{"compound": "surface decomposition of SiHCl3* to SiHCl2* + Cl* on the Si termination of tetragonal-phase MoSi2(112)", "method": "harmonic transition-state theory on RPBE//rev-vdW-DF2", "remark": "the reactant is unbound in this method, so this means little", "log10 of the forward rate constant in s⁻¹ at 200 °C": 4.0, "log10 of the forward rate constant in s⁻¹ at 300 °C": 5.5, "log10 of the forward rate constant in s⁻¹ at 400 °C": 6.5}
{"compound": "the reaction Al(acac)(CH3)2* → Al(acac)(CH3)* + CH3* on Mo(321)", "system": "acac: acetylacetonate", "method": "harmonic transition-state theory on optB88-vdW//rev-vdW-DF2", "remark": "the same calculation in rev-vdW-DF2 missed its lab check on barriers; a stray imaginary mode, so a lower structure may lie near; the barrier may be far too high, as the path may not begin at the reactant's lowest pose; no saddle was found on the path", "log10 of the forward rate constant in s⁻¹ at 200 °C": 5.0, "log10 of the forward rate constant in s⁻¹ at 300 °C": 6.4, "log10 of the forward rate constant in s⁻¹ at 400 °C": 7.5, "log10 of the backward rate constant in site⁻¹ s⁻¹ at 300 °C and unit coverages": 2.0, "log10 of the reactive sticking probability at 300 °C": 0.0}
{"compound": "the reaction Al(CH3)ClF* → Al(CH3)F* + Cl* on Al/Rh-terminated RhAl(110)", "method": "harmonic transition-state theory on RPBE//rev-vdW-DF2", "log10 of the forward rate constant in s⁻¹ at 200 °C": 10.4, "log10 of the forward rate constant in s⁻¹ at 300 °C": 10.8, "log10 of the forward rate constant in s⁻¹ at 400 °C": 11.1, "log10 of the backward rate constant in site⁻¹ s⁻¹ at 300 °C and unit coverages": 10.3, "log10 of the reactive sticking probability at 300 °C": 0.0}
{"compound": "step in which adsorbed CH2NC(CH3)NC and adsorbed O react to give adsorbed CHNC(CH3)NC and adsorbed OH on Ru(10-15)", "method": "harmonic transition-state theory on r²SCAN+rVV10//rev-vdW-DF2", "remark": "the same calculation in rev-vdW-DF2 missed its lab check on barriers", "log10 of the site-normalized forward rate constant in s⁻¹ at unit coverages, 200 °C": -4.2, "log10 of the site-normalized forward rate constant in s⁻¹ at unit coverages, 300 °C": -1.2, "log10 of the site-normalized forward rate constant in s⁻¹ at unit coverages, 400 °C": 1.0, "log10 of the backward rate constant in site⁻¹ s⁻¹ at 300 °C and unit coverages": 0.0}
{"compound": "the reaction CH2NH* → CH2N* + H* on Si-terminated CoSi2(111)", "method": "harmonic transition-state theory on rev-vdW-DF2", "remark": "this method missed its lab check on barriers", "log10 of the forward rate constant in s⁻¹ at 200 °C": 0.5, "log10 of the forward rate constant in s⁻¹ at 300 °C": 2.8, "log10 of the forward rate constant in s⁻¹ at 400 °C": 4.4, "log10 of the backward rate constant in site⁻¹ s⁻¹ at 300 °C and unit coverages": 2.3, "log10 of the reactive sticking probability at 300 °C": -1.6}
{"compound": "the reaction CN* → C* + N* on Ni(111)", "method": "harmonic transition-state theory on r²SCAN+rVV10//rev-vdW-DF2", "remark": "the same calculation in rev-vdW-DF2 missed its lab check on barriers", "log10 of the forward rate constant in s⁻¹ at 200 °C": -11.0, "log10 of the forward rate constant in s⁻¹ at 300 °C": -6.9, "log10 of the forward rate constant in s⁻¹ at 400 °C": -4.0, "log10 of the backward rate constant in site⁻¹ s⁻¹ at 300 °C and unit coverages": 0.7}
{"compound": "step in which adsorbed NH3 and adsorbed F react to give adsorbed NH2 and adsorbed HF on Rh(111)", "method": "harmonic transition-state theory on r²SCAN+rVV10//rev-vdW-DF2", "remark": "the same calculation in rev-vdW-DF2 missed its lab check on barriers; a lower minimum lies just before the saddle; the slab's lower magnetic state isn't used", "log10 of the site-normalized forward rate constant in s⁻¹ at unit coverages, 200 °C": 4.9, "log10 of the site-normalized forward rate constant in s⁻¹ at unit coverages, 300 °C": 6.2, "log10 of the site-normalized forward rate constant in s⁻¹ at unit coverages, 400 °C": 7.1}
{"compound": "Al(CH3)Cl2* dissociation to AlCl2* + CH3* on Al3Ta(110)-Al", "method": "harmonic transition-state theory on r²SCAN+rVV10//rev-vdW-DF2", "remark": "the same calculation in rev-vdW-DF2 missed its lab check on barriers; the saddle has no imaginary mode on a rigid slab", "log10 of the forward rate constant in s⁻¹ at 200 °C": 3.7, "log10 of the forward rate constant in s⁻¹ at 300 °C": 5.2, "log10 of the forward rate constant in s⁻¹ at 400 °C": 6.3, "log10 of the backward rate constant in site⁻¹ s⁻¹ at 300 °C and unit coverages": 10.9, "log10 of the reactive sticking probability at 300 °C": 0.0}
{"compound": "dissociation of adsorbed CCCHCHCHCHCHO into adsorbed CCCHCHCHCHCO and H on Cu(111)", "method": "harmonic transition-state theory on RPBE//rev-vdW-DF2", "log10 of the forward rate constant in s⁻¹ at 200 °C": 3.4, "log10 of the forward rate constant in s⁻¹ at 300 °C": 5.3, "log10 of the forward rate constant in s⁻¹ at 400 °C": 6.6, "log10 of the backward rate constant in site⁻¹ s⁻¹ at 300 °C and unit coverages": 3.5}
{"compound": "reaction Ti(N(CH3)2)3(Cp)* → Ti(cyclo[CCHCHCHCH])(N(CH3)2)3* + H* on Si-terminated C54-TiSi2(111)", "method": "harmonic transition-state theory on RPBE//rev-vdW-DF2", "remark": "the surface itself rearranges; no saddle, as the path falls straight to the products; the reactant is unbound in this method, so this means little", "log10 of the forward rate constant in s⁻¹ at 200 °C": -1.0, "log10 of the forward rate constant in s⁻¹ at 300 °C": 1.2, "log10 of the forward rate constant in s⁻¹ at 400 °C": 2.8}
{"compound": "dissociation of adsorbed CNH2 into adsorbed CNH and an adsorbed H atom on Si-terminated IrSi(011) (axes b < a < c)", "method": "harmonic transition-state theory on r²SCAN+rVV10//rev-vdW-DF2", "remark": "the same calculation in rev-vdW-DF2 missed its lab check on barriers", "log10 of the forward rate constant in s⁻¹ at 200 °C": 3.8, "log10 of the forward rate constant in s⁻¹ at 300 °C": 5.3, "log10 of the forward rate constant in s⁻¹ at 400 °C": 6.5, "log10 of the backward rate constant in site⁻¹ s⁻¹ at 300 °C and unit coverages": 2.6}
{"compound": "dissociation of adsorbed CH3CH into adsorbed CH2CH and H on Pt(111)", "method": "harmonic transition-state theory on rev-vdW-DF2", "remark": "this method missed its lab check on barriers", "log10 of the forward rate constant in s⁻¹ at 200 °C": 7.9, "log10 of the forward rate constant in s⁻¹ at 300 °C": 8.7, "log10 of the forward rate constant in s⁻¹ at 400 °C": 9.4, "log10 of the backward rate constant in site⁻¹ s⁻¹ at 300 °C and unit coverages": 6.0}
{"compound": "dissociation of adsorbed WO2Br2 into adsorbed WO2Br and Br on W(110)", "method": "harmonic transition-state theory on RPBE//rev-vdW-DF2", "remark": "a bond is so stretched that an adsorbate may be little more than its pieces", "log10 of the forward rate constant in s⁻¹ at 200 °C": 9.3, "log10 of the forward rate constant in s⁻¹ at 300 °C": 9.9, "log10 of the forward rate constant in s⁻¹ at 400 °C": 10.3}
{"compound": "CHCHC* dissociation to CHC* + CH* on Si-precovered CoSi(100) (Co/Si termination, 16.2 Si adatoms nm⁻²)", "system": "1.17 nm² cell", "method": "harmonic transition-state theory on rev-vdW-DF2", "remark": "this method missed its lab check on clean surfaces' barriers; the surface itself rearranges; the layer rearranges into a lower form than its reference; the layer is metastable; only an estimate, as no saddle converged", "log10 of the forward rate constant in s⁻¹ at 200 °C": -2.5, "log10 of the forward rate constant in s⁻¹ at 300 °C": 0.2, "log10 of the forward rate constant in s⁻¹ at 400 °C": 2.2, "log10 of the backward rate constant in site⁻¹ s⁻¹ at 300 °C and unit coverages": -5.1}
{"compound": "Mo(NH3)F2* → Mo(NH2)(HF)F* on the Mo/N-terminated β-Mo2N(001) surface", "method": "harmonic transition-state theory on optB88-vdW//rev-vdW-DF2", "remark": "the same calculation in rev-vdW-DF2 missed its lab check on barriers", "log10 of the forward rate constant in s⁻¹ at 200 °C": 1.6, "log10 of the forward rate constant in s⁻¹ at 300 °C": 3.4, "log10 of the forward rate constant in s⁻¹ at 400 °C": 4.7, "log10(k_−1/s⁻¹), reverse step, T = 300 °C": 11.1}
{"compound": "reaction Al(Me-amd)(C2H5)2* → Al(Me-amd)(C2H5)* + C2H5* on Al-terminated RuAl(100)", "system": "Me-amd: N,N'-dimethylacetamidinate", "method": "harmonic transition-state theory on r²SCAN+rVV10//rev-vdW-DF2", "remark": "the same calculation in rev-vdW-DF2 missed its lab check on barriers", "log10 of the forward rate constant in s⁻¹ at 200 °C": 1.7, "log10 of the forward rate constant in s⁻¹ at 300 °C": 3.5, "log10 of the forward rate constant in s⁻¹ at 400 °C": 4.8, "log10 of the backward rate constant in site⁻¹ s⁻¹ at 300 °C and unit coverages": 6.9, "log10 of the reactive sticking probability at 300 °C": -0.7}